According to HSE, interstitial H (charge 0; as H on metal; nearest metals Zn at 1.8 Å, Ga at 3.1 Å, Zn at 3.2 Å, In at 3.2 Å and In at 3.3 Å) in underdense amorphous InGaZnO4 of density 5.24 g/cm³ (remark: not checked against measurements; a learned potential made the glass) has a ½[ε(q+1/q) − ε(q/q−1)], positive if this form is never stable, counting only the hydride at -1 of 1.87 eV.